gaseous MoO(NMe2)2 (name: bis(dimethylamido)oxomolybdenum) was studied in binary-encounter-Bethe (BEB) theory on G0W0 levels//ωB97X-D3(BJ) (remark: not checked against measurements), where its electron-impact ionization rate coefficient (Maxwellian electrons, kT = 2 eV) equals 1.7e-15 m³/s, its electron-impact ionization rate coefficient (Maxwellian electrons, kT = 3 eV) equals 8.8e-15 m³/s, its electron-impact ionization rate coefficient (Maxwellian electrons, kT = 5 eV) equals 4.2e-14 m³/s and its electron-impact ionization rate coefficient (Maxwellian electrons, kT = 10 eV) equals 1.9e-13 m³/s. gaseous Mg(OH)2 (name: dihydroxomagnesium) was studied in binary-encounter-Bethe (BEB) theory on G0W0 levels//ωB97X-D3(BJ) (remark: this method missed its lab check), where its peak total electron-impact ionization cross section equals 6.91 Å². Within r2SCAN+rVV10, a loss peak (mostly the antisymmetric C-H stretch of CH3 bonded to N; the lower in wavenumber of 2 such) in the infrared difference spectrum (after less before, reacting groups only, field normal to the surface, 20 cm-1 line width) of the step O-Hf(NEtMe)(OH)2* + H2O → O-Hf(OH)3* + HNEtMe (earlier: Hf(NEtMe)4 binds at O-H and loses NEtMe as HNEtMe, then H2O replaces the grafted group's NEtMe with OH, releasing HNEtMe (twice)) on α-cristobalite SiO2(101) surface with 4.9 single silanol groups per nm² (computational cell 1.6 nm² in area) (remark: not checked against measurements; the product may have lower forms) is found to have an infrared intensity lost (per cell, as that of one line of the same height) of 14 km/mol. Ru(dmbd)(CO)3 adsorbed on Al-terminated RuAl(100) precovered with 1.2 dmbd per nm² (1.61 nm² cell, dmbd: 2,3-dimethylbutadiene) was studied in rev-vdW-DF2, where its net Bader charge on the adsorbate equals -1.59 e, its work function change on adsorption equals 0.47 eV and its highest harmonic wavenumber of the adsorbate equals 3134 cm-1. A substitutional Mn impurity at the Ga site in ZB GaAs (charge -1, spin 5/2, about Td symmetry, nucleus: As with 4 Ga at 2.45 to 2.46 Å, 10.13 Å from the atom with the most spin, mean of 12 alike) was studied in DFT-HSE06 (remark: the isotropic part lacks core polarization; in a test radical the isotropic part was over 25% off the all-electron value), where its principal ⁷⁵As hyperfine value (smallest in size) equals 0.74 MHz, its principal ⁷⁵As hyperfine value (middle in size) equals 0.75 MHz and its principal ⁷⁵As hyperfine value (largest in size) equals 0.95 MHz. Within ωB97X-D3(BJ), the transition state of the gas-phase silylation Ru(C2H5)Cp(CO)2 + SiH2Cl2 → Ru(SiHCl2)Cp(CO)2 + C2H6 (on the S = 0 spin surface) is found to have a H-C distance (forming bond) of 2.19 Å and a H-C Mayer bond order (forming bond) of 0.04. Within RPBE//rev-vdW-DF2, the reaction CH3CH2OH* → CH3CHOH* + H* on Mo(110) precovered with 10.7 O per nm² (1.12 nm² cell) (remark: the layer has a lower arrangement that the search missed) is found to have an activation barrier from the adsorbed reactant of 1.60 eV and an energy of the transition state less that on the clean surface, both relative to the gas of 0.72 eV. Within r2SCAN+rVV10, the band of the antisymmetric N-C stretch of CH3 bonded to N (mixed with the rock of CH3 bonded to N; the lower in wavenumber of 2 such; 3 modes per cell) at the reacting site after the step Hf(NMe2)4 → Hf(NMe2)3* + NMe2* on bare Ir(111) (1.0 nm² cell) (remark: such values missed their lab check in r2SCAN+rVV10; the product may have lower forms) is found to have a harmonic wavenumber (intensity-weighted mean) of 1029 cm-1 and a harmonic wavenumber with D in place of H of 806 cm-1. An O atom (bonded to 1 In and 3 Zn at 1.90 to 2.11 Å) in a-In-Zn-O (cation ratio In:Zn = 1:2) (undefected host, quenched structure no. 3) was studied in DFT-r2SCAN (remark: such values missed their lab check; a learned potential made the glass; the sign means little, as η is near 1), where its quadrupole coupling C_Q of ¹⁷O equals -2.57 MHz and its field-gradient asymmetry η equals 0.95. The O–Li complex (O_N–Li_Al) in 2H-AlN (charge 0, spin 1/2, about Cs symmetry, nucleus: Al with 4 N at 1.87 to 1.89 Å, 1.89 Å from the atom with the most spin) was studied in r2SCAN on HSE06 geometries, where its quadrupole coupling eQVzz/h of ²⁷Al equals 3.37 MHz and its net spin on the atom (in its Voronoi cell) equals -0.001 electrons. Within r2SCAN with half a core hole, an O atom (neighbours Ga at 1.75 Å (which has 3 O), In at 2.15 Å (5 O), In at 2.26 Å (7 O); 2.79 Å from the defect) at an O vacancy (charge +2; the missing O was bonded to 2 Ga; nearest metals Ga at 2.2 Å, Ga at 2.7 Å, Ga at 2.9 Å, In at 3.4 Å and In at 3.5 Å) in amorphous In-Ga oxide (In:Ga = 1:2) (remark: such values missed their lab check; a learned potential made the glass) is found to have a shift of the onset of the O K-edge absorption (relative to the same atom without the defect) of -0.51 eV and a shift of the centroid of the O K-edge absorption (relative to the same atom without the defect) of -0.31 eV. Within DFT-r2SCAN, an O atom (bonded to 1 In and 3 Zn; 3.06 Å from the defect) at an O vacancy holding one H (charge -1; as H on metal; the missing O was bonded to 1 In and 3 Zn; nearest metals Zn at 1.5 Å, Zn at 1.9 Å, In at 2.2 Å, Zn at 2.7 Å and Zn at 2.9 Å) in a-In-Zn-O (cation ratio In:Zn = 1:3) (remark: not checked against measurements; a learned potential made the glass; it may ionize in a larger cell; metals trap two of the electrons, and in HSE06 such forms are almost never as stable as charge +1; without the cell's charged background, about 0.2 eV higher per unit of positive charge; with the core hole its sign may differ) is found to have an initial-state O 1s binding-energy shift (relative to its element's mean in the defect-free film) of -0.16 eV and an initial-state O 1s binding-energy shift (relative to the same atom without the defect) of -0.12 eV. A Ga atom (neighbours O at 1.84, 1.86, 1.87 and 1.89 Å; nearest metal Ga at 2.84 Å; 6.2 Å from the defect) at an O vacancy holding one H (charge 0; as H on metal; the missing O was bonded to 1 In, 1 Ga and 1 Zn; nearest metals Zn at 2.3 Å, Ga at 2.4 Å, In at 2.6 Å, Ga at 2.9 Å and Zn at 3.1 Å) in amorphous phase of In-Ga-Zn-O with 1:4:1 cation stoichiometry was studied in HSE06 on r2SCAN geometries (remark: a learned potential made the glass; this form is never the stable one in HSE06), where its net s spin on the atom (in its PAW sphere) equals 0.003 electrons, its net p spin on the atom (in its PAW sphere) equals 0.002 electrons and its net d spin on the atom (in its PAW sphere) equals 0.001 electrons. Within BEEF-vdW on rev-vdW-DF2 geometries, an ordered monolayer of the carboxylic acid C19H38O2 (R-COOH → RCOO* + ½ H2, R = octadecyl) on pristine (100) face of ZrN (grafting density 3.82 molecules/nm², 2 per simulation cell) (remark: this kind of calculation missed its lab check; such changes were mostly too negative) is found to have a change in work function on coating of 0.25 eV. monoclinic (P21/c) ZrO2 with Y on 12.5% of the cation sites and compensating vacancies on 3.12% of the O sites (clamped to the polar phase's (001) plane at -2% biaxial strain, in its own lowest orientation, one quasi-random Zr28Y4O62 cell) was studied in r2SCAN+rVV10, where its volume per cation site equals 34.70 Å³ and its mean in-plane stress (positive if tensile) equals -8.7 GPa. Within rev-vdW-DF2//r2SCAN+rVV10, the ligand transfer F* + Si(CH3)3(NMe2) → NMe2* + SiF(CH3)3, which hands NMe2 to a top In atom (originally bonded to 6 F) on (01-12) facet of InF3 (periodic surface cell, 1.17 nm² in area) (remark: not checked against measurements) is found to have an adsorption energy before reaction (negative if bound) of -0.90 eV, a reaction energy (from the separated reactants to the separated products) of -0.84 eV and a reaction energy (from the separated reactants to the adsorbed products, before desorption) of -0.70 eV. Within r2SCAN+rVV10, the reaction Si-C + H2S → Si-SH + H-C of one molecule with one Si-C bond in organosilicate glass (SiCOH) with CH2 as a quarter of its bridges (modelled as Si32C16O48H32) (at one 1.85 Å bond picked as typical, with the attacked Si bonded to 2 O and 2 C, and the leaving C to 2 H and 2 Si at angles of 110°, 110° and 111° to the bond, before the molecule comes) (remark: the glass is a bond-switching model) is found to have a Bader charge of the attacked Si of 3.03 e and a Bader charge of the leaving C of -1.45 e. B bound to a monovacancy in tetragonal Ta (P4_2/mnm, No. 136) (energetically favoured Ta site, B bonded to 10 Ta, with vacancy creation, precursor B2H6 releasing H2 as B source) was studied in PBEsol on rescaled r2SCAN geometries (remark: not checked against measurements), where its solution energy (without zero-point energy) equals 0.92 eV and its solution energy (with zero-point energy from r2SCAN) equals 0.53 eV. Within r2SCAN-D4/SMD//B3LYP-D4, the H2F3⁻-induced splitting of the Si–N bond of the water-solvated silicon nitride cluster SiH(OH)2-NHSiH3 (3 extra explicit H2O, [etchant] = 1 M, associative pathway) (remark: this method missed its lab check; in ωB97M-V/SMD it lies below a neighboring minimum, so is no barrier from that side) is found to have a Gibbs energy of the second transition state relative to the separated reactants (Si-N breaks, 25 °C) of -18.6 kJ/mol. An O atom (bonded to 2 In and 3 Zn; to 2 In and 2 Zn without the defect; 3.15 Å from the defect) at an O vacancy (charge +2; the missing O was bonded to 2 In and 2 Zn; nearest metals In at 2.1 Å, In at 2.2 Å, Zn at 2.4 Å, Zn at 2.7 Å and Zn at 3.3 Å) in a-In-Zn-O (cation ratio In:Zn = 1:1) was studied in HSE06 on r2SCAN geometries (remark: such values missed their lab check; a learned potential made the glass), where its quadrupole coupling C_Q of ¹⁷O equals 3.89 MHz. a lone In ad-atom on Al(100) was studied in DFT-PBEsol (remark: the same calculation in r2SCAN+rVV10 missed its lab check on metal adatoms), where its adsorption energy from the free atom (negative if bound) equals -2.766 eV. A C atom (bonded to H, 2 C and Hf; C-C 1.41 to 1.42 Å, C-Hf 2.53 Å; one of 5 alike) of intact adsorbed HfCp2Cl2 on hydroxyl-covered monoclinic ZrO2(-111) with a bridging OH density of 4.5 × 10¹⁴ cm⁻² (surface coverage 0.75 nm⁻²) was studied in HSE06 ΔSCF on r2SCAN+rVV10 geometries (remark: not checked against measurements; partly dissociated, with a bond stretched by over 18%; at best metastable, as a reacted form is lower; a bond of the surface opens), where its core-level C 1s binding-energy shift (relative to C bonded to H, 2 C and Hf in gaseous HfCp2Cl2) equals -1.31 eV. W substituting for Ni at the Σ9 (221)[1-10] symmetric tilt grain boundary in CsCl-type NiAl (substituting for Ni 2.8 Å from the boundary plane, one solute atom per 0.74 nm²) was studied in DFT-r2SCAN (remark: not checked against measurements), where its segregation energy from a substitutional site in bulk NiAl (negative if bound) equals 0.09 eV. Within r2SCAN-D4/SMD//B3LYP-D4 with no outer waters, the aqueous conversion of [RuO2(C6H6O7)(H2O)] (trigonal bipyramidal, triplet, ligand bound by 1 alcohol O and 1 carboxyl O, protonated at carboxyl O ×2) to [RuO(C6H6O7)(OH)2] (square pyramidal, singlet, ligand bound by 1 alcohol O and 1 carboxyl O, protonated at carboxyl O ×2) (balanced by liquid water; ligand, in any protonation state: citrate) (remark: not checked against measurements) is found to have a standard Gibbs energy change at 25 °C of -21.3 kJ/mol. Within r2SCAN+rVV10, a short-circuited Ru(0001)/HfO2(001)/Ru(0001) capacitor with a polar Pca2_1 film (8 cation planes thick, hcp Ru strained to fit the film, abrupt single-domain model, polarization counted from cubic fluorite, polarized from bottom to top, with one O moved from the film's outermost layer into the electrode at the top interface, one per 79 Å², neutral cell, planes counted from the interface that the polarization points away from) (remark: not checked against measurements; the electrode is strained by up to 6.4%) is found to have a defect-induced band shift relative to the Fermi level in cation plane 1 of -0.06 eV, a defect-induced band shift relative to the Fermi level in cation plane 2 of -0.10 eV, a defect-induced band shift relative to the Fermi level in cation plane 3 of -0.15 eV, a defect-induced band shift relative to the Fermi level in cation plane 4 of -0.20 eV, a defect-induced band shift relative to the Fermi level in cation plane 5 of -0.25 eV and a defect-induced band shift relative to the Fermi level in cation plane 6 of -0.30 eV. the vapor-phase ligand metathesis of MoH2(O)Cl2 with AlH3 giving MoH3(O)Cl and AlH2Cl was studied in PBE0-D3(BJ)//ωB97X-D3(BJ) (remark: not checked against measurements), where its reaction enthalpy at 298 K equals -72.5 kJ/mol. The vacancy–O complex (Va_Al–O_i) in cubic IrAl (Pm-3m, No. 221) was studied in DFT-r2SCAN (remark: only metastable, as the same atoms are lower as a pair), where its relaxation volume (216-site supercell) equals 2.3 Å³, its distance from the defect atom to the nearest Al atom equals 1.79 Å, its distance from the O defect atom to the center of the vacant site equals 1.53 Å and its Bader charge of the O defect atom equals -1.25 e. Re solute in hexagonal MoP (P-6m2, No. 187) (element-rich limits at μi = μi(pure element) or where a vacancy formation energy reaches zero, other compounds neglected) was studied in PBEsol on r2SCAN geometries (remark: not checked against measurements), where its equilibrium activation energy of diffusion as an interstitial, from its most stable site (Mo-rich) equals 7.47 eV and its equilibrium activation energy of diffusion as an interstitial, from its most stable site (P-rich) equals 9.00 eV. Within r2SCAN+rVV10, tetragonal (P42/nmc) HfO2 co-doped with 3.12 at.% La and 3.12 at.% V (cation basis) (stress-free, Hf30LaVO64 SQS supercell, one configuration) (remark: the tetragonal cell is distorted, and is tetragonal only on average) is found to have a mean Bader charge of La of 2.15 e, a mean Bader charge of Hf of 2.74 e, a mean Bader charge of V of 2.31 e and a mean Bader charge of O of -1.35 e. Within r2SCAN with a full core hole, the O atom (of those within 4 Å) whose 1s level changes most at an O vacancy (charge 0) in amorphous phase of In-Ga-Zn-O with 3:2:1 cation stoichiometry (remark: such values missed their lab check; a learned potential made the glass; some sites may ionize in a larger cell; some sites aren't minima in HSE06; some sites include a lasting rearrangement of the glass) is found to have an onset of the O K-edge absorption (where the cross-section reaches 0.25 Mb, with 1 eV broadening, calibrated to ZnO's measured peak, mean over the 7 sites where it's bonded to 1 In, 1 Ga and 1 Zn) of 531.69 eV, a centroid of the O K-edge absorption (over 528 to 548 eV, with 1 eV broadening, calibrated to ZnO's measured peak, mean over 32 sites) of 538.48 eV, a centroid of the O K-edge absorption (over 528 to 548 eV, with 1 eV broadening, calibrated to ZnO's measured peak, lowest of 32 sites) of 537.82 eV, a centroid of the O K-edge absorption (over 528 to 548 eV, with 1 eV broadening, calibrated to ZnO's measured peak, highest of 32 sites) of 539.23 eV, a scatter (1σ) of the centroid of the O K-edge absorption (over 32 sites) of 0.34 eV and a centroid of the O K-edge absorption (over 528 to 548 eV, with 1 eV broadening, calibrated to ZnO's measured peak, mean over the 7 sites where it's bonded to 2 In and 1 Ga) of 538.40 eV. Within PBEsol on HSE06 geometries, Be on a lattice site in diamond cubic Si (Fd-3m, No. 227) (charge -1, spin 1/2, about Cs symmetry, nucleus: Si with 4 Si at 2.36 to 2.37 Å, 3.91 Å from the atom with the most spin) (remark: probably depends on the cell's size) is found to have a net spin on the atom (in its Voronoi cell) of 0.019 electrons. The N–As complex (N_O–As_Ge) in rutile GeO2 (charge +1, spin 1/2, about Cs symmetry, nucleus: O with 3 Ge at 1.87 to 1.92 Å, 2.68 Å from the atom with the most spin, mean of 2 alike) was studied in r2SCAN on HSE06 geometries, where its quadrupole coupling eQVzz/h of ¹⁷O equals 7.54 MHz and its net spin on the atom (in its Voronoi cell) equals 0.014 electrons.